First-principles data

Mo(110) (clean), band of the bend of CH bonded to two C and Co (mixed with the C-C stretch of CH bonded to two C and Co; the 4th highest in wavenumber of 6 such; 2 modes per cell) at the reacting site after the step CoCp(CO)2 → Co(C5H5)(CO)* + CO*, slab model with a cell area of 1.1 nm² by DFT-PBEsol (remark: not checked against measurements; the product may have lower forms) => per-cell infrared absorption intensity for light polarized normal to the surface 0.9 km/mol
bare Co(0001), O atom (in CO; bonded to C) of the adsorbed product of the step Mo(CO)6 → Mo(CO)5* + CO*, coverage 1.19 per nm² by r2SCAN ΔSCF on r2SCAN+rVV10 geometries (remark: not checked against measurements; the product may have lower forms) => O 1s XPS chemical shift (work function of the adsorbate-free surface added) from O bound to C in gas-phase molybdenum hexacarbonyl -4.04 eV, initial-state part of the O 1s shift (relative to O bonded to C in gaseous hexacarbonylmolybdenum, after adding the adsorbate-free surface's work function) -0.99 eV, final-state (screening) part of the O 1s shift (relative to O bonded to C in gaseous hexacarbonylmolybdenum, after adding the adsorbate-free surface's work function) -3.05 eV
gaseous RhH, name: rhodium monohydride by G0W0@ωB97X-D3(BJ)//ωB97X-D3(BJ) (remark: not checked against measurements) => BE of occupied level 1 (levels counted from the highest, degeneracies grouped) 8.2 eV, BE of occupied level 2 (levels counted from the highest, degeneracies grouped) 8.9 eV, BE of occupied level 3 (levels counted from the highest, degeneracies grouped) 9.8 eV, BE of occupied level 4 (levels counted from the highest, degeneracies grouped) 10.6 eV, BE of occupied level 5 (levels counted from the highest, degeneracies grouped) 11.0 eV, BE of occupied level 6 (levels counted from the highest, degeneracies grouped) 11.9 eV
amorphous Ga-Zn oxide (Ga:Zn = 1:1), O atom (neighbours Ga at 1.85 Å (which has 5 O), Ga at 1.97 Å (5 O), Zn at 2.00 Å (5 O)), defect-free, quenched sample 5, 1 eV broadening, energy scale calibrated to ZnO's measured peak by r2SCAN with half a core hole (remark: not checked against measurements; a learned potential made the glass) => O K-edge absorption cross section at the 1st of 4 peaks 1.01 Mb, maximum cross-section σ_max of O K-edge absorption peak 2 of 4 0.84 Mb, σ_peak (O K-edge XAS, peak 3 of 4) 0.91 Mb, cross section at the 4th of 4 maxima in the O K-edge XANES 0.81 Mb
α-cristobalite SiO2(101) with 4.9 single silanols per nm², band of the Mo-S stretch of SH bonded to Mo (mixed with the Mo-Cl stretch of Cl bonded to Mo; one mode per cell) at the reacting site after the step O-MoCl4* + H2S → O-MoCl3(SH)* + HCl (earlier: MoCl5 binds at O-H and loses Cl as HCl), 1.6 nm² cell by rev-vdW-DF2 (remark: not checked against measurements; the product may have lower forms) => per-cell infrared absorption intensity for light polarized normal to the surface 1.0 km/mol
4H-SiC [#186], S–N defect pair (S_{C}–N_{i}), 4H polytype, charge -1, on the C site with 4 Si at 1.88 to 1.90 Å, atom: S with 4 Si at 2.08 to 2.28 Å and 1 N at 2.36 Å, part of the defect by DFT-r2SCAN => ground-state Bader charge of S -1.57 e
decomposition of surface-bound CF2 to surface-bound CF and fluorine adatom on Pt(111) by optB88-vdW//rev-vdW-DF2 (remark: the same calculation in rev-vdW-DF2 missed its lab check) => Ea from the adsorbed reactant 0.77 eV
GaAs, Si–vacancy defect pair (Si_{As}–V_{As}), charge 0, C1 symmetry, local vibrational mode: the 2nd highest of 3 by RPBE at r2SCAN's lattice => vibrational wavenumber in the harmonic approximation using a cell with 64 sites and a single k point 406 1/cm
uncoated rutile-phase SnO2(110), ordered monolayer of the thiol C12H23F3S (R-SH → RS* + H*, R = 12,12,12-trifluorododecyl, H* on a surface anion), Γ = 4.66 molecules nm⁻², 2/cell by r2SCAN+rVV10 on rev-vdW-DF2 geometries (remark: not checked against measurements; sensitive to the slab's thickness) => energy change per molecule on reaction of the gas with the uncoated surface (negative if energy is released) -2.29 eV
dissociation step SiI3OCH(CH3)2(a) → CH3CH(CH3)O(a) + SiI3(a) on the Si-terminated C49-TiSi2(021) slab (bulk cell with a < c < b) by harmonic transition-state theory on r2SCAN+rVV10//rev-vdW-DF2 (remark: the same calculation in rev-vdW-DF2 missed its lab check on barriers; the surface itself rearranges; an adsorbate has partly split; only an estimate, as no saddle converged; further bonds break past the saddle) => log10 of the reverse rate constant in s⁻¹ at 300 °C, per site at unit coverages -3.7
B4C [Cm], interstitial P by r2SCAN with HSE06 band edges (remark: a lower state may be missing; a further charge may be stable) => q_max (stable charge states) 3 e
unmodified rhodium (111), ordered monolayer of the carboxylic acid C7H6O2 (R-COOH → RCOO* + ½ H2, R = phenyl) by optB88-vdW on rev-vdW-DF2 geometries (remark: not checked against measurements; a small difference, which magnifies errors) => ΔE per added molecule (3.22 → 4.02 molecules/nm², ΔE < 0 favorable) -2.0 eV, ΔE per added molecule (4.02 → 4.60 molecules/nm², ΔE < 0 favorable) -1.3 eV
the aqueous cleavage of the Zn-S bond of Zn(OH)(H2O)2-SH (a cluster model of ZnS) by HF, 3 further explicit waters, etchant at 1 mol/L, a path on which the metal first binds the new group by ωB97M-V/C-PCM//B3LYP-D4 (remark: this method missed its lab check; the metal has fewer neighbors than in many solids, so may react far more easily than its film; the metal may hold too few waters; ωB97M-V's barriers on metals are below measured ones) => free energy of activation ΔG_act (25 °C, max. rise from reactants or any prior minimum) 65.5 kJ mol⁻¹, log10(k_Eyring/s⁻¹) per bond at 25 °C with 1 mol/L etchant 1.3
layered hexagonal (held flat) AlN with Y on 8.33% of the cation sites, clamped to the wurtzite phase's (0001) plane at -1% biaxial strain, one quasi-random Al44Y4N48 cell by DFT-PBEsol (remark: not checked against measurements) => unit-cell edge length a 3.142 Å, c-axis length 4.566 Å
InMe3 adsorbed on bare Ag(111), coverage 0.87 per nm², intact by rev-vdW-DF2 (remark: the same calculation in r2SCAN+rVV10 missed its lab check) => Ead (negative values indicate attraction to the surface) -0.72 eV
wurtzite AlN [P63mc], Ge on Al's site next to Si on Al's site, charge +1, spin 1/2, about Cs symmetry, nucleus: Si with 4 N at 1.72 to 1.80 Å, part of the defect, 3.22 Å from the atom with the most spin by r2SCAN on HSE06 geometries (remark: this charge is never the stable one) => atomic spin population (Voronoi partitioning) 0.023 electrons
clean (0001)-oriented α-Al2O3 surface, surface Al atom (bonded to H and 3 O; 0.5 Å above the adsorbate-free surface's top heavy atom) beside the adsorbed product of the step SiH3* → SiH2* + H* (earlier: SiH3(NiPr2) dissociates at its bond to NiPr2), adsorption density 0.73 nm⁻² by HSE06 ΔSCF on r2SCAN+rVV10 geometries (remark: its lab check passed, but had no case like this; its calibration, in a metal, may not carry over; the product may have lower forms) => Al 2p3/2 BE (vs. E_vac of the adsorbate-free surface, one-point calibration to experiment) 77.33 eV
cubic Y2O3 [Ia-3], Al on Y's site, on the Y site with 6 O neighbours at a mean 2.28 Å, net spin 0 μB at charge 0 and 1 μB at charge -1 by HISS (remark: the host also self-traps holes; such values missed their lab check) => Eem for hole capture at q = -1 (vertical, if radiative) 4.64 eV
Ge(111) surface [#227], 29.5 Å slab, cut between atomic planes 2.46 Å apart, reconstructed in a cell of 4.02 × 6.96 Å, on one of the slab's two faces, for the Ge atom 0.81 Å below the outermost atom by DFT-r2SCAN => Bader charge 0.00 e, minimum Ge-Ge distance 2.438 Å
bare Si0.5Ge0.5(100), with buckled dimers (p(2×2)), C atom (bonded to O, and to Si of the surface) of intact adsorbed CO, coverage 0.82 per nm² by r2SCAN on r2SCAN+rVV10 geometries (remark: one random arrangement of the alloy; less sure, as electrons probably drifted into a level that the hole pulls down) => Bader charge on core-ionised C, counting the hole's positive charge 0.03 e, screening electrons gained by the adsorbate with the core hole (Bader count, which overstates charge transfer) 0.97
NiAl [#221], Sc incorporated on the Ni sublattice (Sc_{Ni}) by DFT-r2SCAN (remark: not checked against measurements) => heat of solution of scandium (references: bulk Sc and bulk Ni) 2.23 eV
Ti3SiC2 [#194], Nb hopping between interstitial positions by RPBE on r2SCAN geometries (remark: not checked against measurements; a lower, disordered structure isn't counted) => barrier to migration parallel to the (001) plane 0.32 eV, solution energy at the highest saddle point, relative to bulk Nb 2.79 eV, energy of the true interstitial relative to the lowest-energy configuration, in which it occupies a host site 0.04 eV, Em for the direct interstitial mechanism, solute never residing on a host site 0.88 eV
GaN, As–B defect pair (As_{N}–B_{Ga}), charge +1, spin 1/2, about Cs symmetry, nucleus: N with 1 B at 1.57 Å and 3 Ga at 2.01 to 2.06 Å, 2.87 Å from the atom with the most spin, mean of 3 alike by r2SCAN on HSE06 geometries (remark: in a test radical the isotropic part was over 25% off the all-electron value) => isotropic ¹⁴N hfcc 13.7 MHz, nitrogen-14 anisotropic hyperfine parameter (A∥ − a)/2 4.58 MHz
c-In2O3, N–Zn defect pair (N_{O}–Zn_{In}), charge +4, C1 symmetry, local vibrational mode: the highest of 4 found about its light atoms by DFT-r2SCAN (remark: its lab check passed, but had no case like this; the defect has a further local mode, which wasn't calculated) => harmonic ¹⁴N → ¹⁵N isotope shift for the defect N atom -23.8 1/cm, ¹⁶O → ¹⁸O isotope shift of the harmonic frequency for an O atom 1.25 Å from the defect N atom -23.1 1/cm
reaction Co(CH2CHCH2)(CO)3* → Co(CH2CHCH2)(CO)2* + CO* on Co/Si-terminated CoSi(100) precovered with 5.1 I per nm², periodic surface cell of 1.56 square nanometres by harmonic transition-state theory on RPBE//rev-vdW-DF2 (remark: may be too fast, as any rise to the separated fragments isn't counted) => log10(reaction probability per collision from the gas) at 300 °C, site blocking by the layer ignored -40.4
amorphous In-Ga-Zn-O (In:Ga:Zn = 2:3:1), Ga atom (bonded to 4 O at 1.83 to 1.93 Å) (the higher in coupling of 2 such), sample 4, generated by quenching, no defect introduced by HSE06 on r2SCAN geometries (remark: such values missed their lab check; a learned potential made the glass) => NQCC C_Q for Ga-71 17.9 MHz
amorphous In-Ga-Zn oxide (In:Ga:Zn = 1:3:6), O atom (bonded to 4 Zn; 3.57 Å from the defect) at an O vacancy holding two H (charge 0; as two H on metals; the missing O was bonded to 3 In and 1 Zn; nearest metals Zn at 2.3 Å, In at 2.3 Å, In at 2.4 Å, In at 2.5 Å and In at 3.0 Å) by DFT-r2SCAN (remark: such values missed their lab check; a learned potential made the glass; the sign means little, as η is near 1) => ¹⁷O quadrupole coupling constant (C_Q) 2.14 MHz, electric-field-gradient (EFG) asymmetry η 0.96
Ru [#225], compressed along the [111] axis, cell otherwise free to relax by DFT-r2SCAN => d(Ru–Ru) of the most stretched bond at a compressive strain of 0% 2.676 Å, d(Ru–Ru) of the most stretched bond at a compressive strain of 0.8% 2.680 Å, d(Ru–Ru) of the most stretched bond at a compressive strain of 2% 2.687 Å, d(Ru–Ru) of the most stretched bond at a compressive strain of 4% 2.699 Å
H-passivated diamond(110), reaction SiH3(g) + H* → SiH4(g) (abstraction by a radical) at a surface C atom, 1.07 nm² simulation cell by HSE06-D3(BJ)//r2SCAN+rVV10 with a CCSD(T) cluster correction (remark: r2SCAN+rVV10 missed its lab check on barriers) => activation energy from the adsorbed state 0.77 eV, ETS relative to separated reactants 0.51 eV, Ea,rev (from adsorbed products) 0.49 eV, maximum uphill energy along the full pathway through desorption, from any state to any later one 0.77 eV
rhombohedral perovskite LaAlO3, O-site vacancy (V_{O}), μ_tot(q = +1) = 1 μB, μ_tot(q = 0) = 0 μB by DFT-HSE06 (remark: such barriers missed their lab check, and real ones can be far lower) => classical thermal barrier for electron capture from the 1D configuration-coordinate model, starting charge state +1 0.08 eV, electron capture barrier from Marcus theory (initial charge state +1) 0.06 eV, classical hole capture barrier at charge 0 from the configuration coordinate diagram 1.87 eV, Eb (Marcus), hole capture, q = 0 1.96 eV
non-crystalline Ga-Zn oxide of metal composition Ga:Zn = 1:5, Zn atom (with a share of the trapped electrons; neighbours O at 1.94, 1.98 and 2.46 Å; nearest metal Ga at 2.42 Å; 1.51 Å from the defect) at an O vacancy with one H 2.8 Å away (charge -1; as H on metal; the missing O was bonded to 1 Ga and 2 Zn; the metals nearest to the vacant site are Zn at 1.5 Å, Ga at 1.6 Å, Zn at 1.9 Å, Zn at 3.2 Å and Zn at 3.5 Å) by HSE06 ΔSCF on r2SCAN geometries (remark: not checked against measurements; a learned potential made the glass; metals trap two of the electrons, and in HSE06 such forms are almost never as stable as charge +1; without the cell's charged background, about 0.2 eV higher per unit of positive charge) => ΔBE(Zn 2p) relative to the Zn mean in the defect-free film 0.22 eV
Ag in the Σ = 5 (310) symmetric tilt boundary of fcc Ir, tilt axis [001], solute coverage of 1.07 nm⁻² by DFT-r2SCAN (remark: this method missed its lab check) => impurity segregation energy at its preferred segregation site, relative to its preferred site in bulk iridium (negative if bound) -1.04 eV